Crystal & Space group & Case & Functional & Remark & VBM depth below vacuum [eV] & observed \\
\hline
TiInF5(010) slab & #44 & 8.9 Å film & r2SCAN meta-GGA & - & 7.05 & - \\
GaTe & #166 & two-dimensional (2D) nanosheet, 3 layers & DFT-LDA & - & 4.97 & GaTe (C2/m): ionisation energy = 4.95 eV \\
Al2InP2As(10-10) slab & #186 & 10.4 Å film & HISS & - & 5.50 & - \\
Bi4In2Ba3 & - & (010)-oriented film, about 7 Å thick (on the ordered crystal's own axes) & HSE06 hybrid DFT & doubtful: this k-mesh is coarse for a metal & 3.48 & - \\
Bi2ZnO4(010) slab & #12 & 6.8 Å film & DFT (PBEsol) & - & 5.49 & - \\
Si(110) slab & #206 & 9.3 Å film, hydrogen-capped & HSE06 hybrid DFT & - & 4.84 & - \\
W2S3Te & #10 & two-dimensional (2D) nanosheet, 3 layers & rev-vdW-DF2 & doubtful & 4.25 & - \\
HgSr2AsSb(100) slab & #36 & 4.6 Å film & DFT (PBEsol) & - & 3.39 & - \\
RhTiAs(110) slab & #216 & 4.1 Å film & MS2 & - & 4.22 & - \\
Sb2S3 & - & neutral Sb-on-S antisite (2-fold site) in a sheet, 30-atom cell & HSE03 & doubtful & 5.45 & - \\
HgRbBr3(110) slab & #12 & 8.3 Å film & WC & - & 6.62 & - \\
Al2InP2Sb(11-20) slab & #156 & 6.1 Å film & r²SCAN+SOC & - & 5.17 & - \\
TiSrN2(100) slab & #129 & 13.5 Å film & HSE12+SOC & - & 4.13 & - \\
TlCdAsBr6 & P312 & (11-20) surface, 10.4 Å film & HSE06 hybrid DFT & - & 7.10 & - \\
ScIrO4 & P21/c & (001) surface, 3.5 Å film & r²SCAN+rVV10 & - & 6.27 & - \\
AlGa4As4Sb(11-20) slab & #160 & 6.1 Å film & HSE06 hybrid DFT & - & 5.39 & - \\
BaCa3Se4 & P4/mmm & (110) surface, 15.3 Å film & rev-vdW-DF2 & - & 4.54 & - \\
Zn2Cd3S2Te3(100) slab & #44 & 6.4 Å film & r2SCAN meta-GGA & - & 5.22 & - \\
Cu2SrSe2(11-20) slab & #164 & 10.3 Å film & r2SCAN meta-GGA & - & 3.70 & - \\
Hg4PbSe5(100) slab & #44 & 6.6 Å film & DFT-LDA & - & 5.15 & - \\
RbC(010) slab & #62 & 11.7 Å film & HISS+SOC & - & 4.26 & - \\
Cu2InAlS4 & I-42m & (100) surface, 5.4 Å film & r2SCAN meta-GGA & - & 5.23 & - \\
CdHg2Se2Te & Cmc21 & (110) surface, 6.6 Å film & DFT (PBEsol) & - & 5.45 & - \\
Pb4STe3(100) slab & #12 & 7.3 Å film & DFT (PBEsol) & - & 5.00 & - \\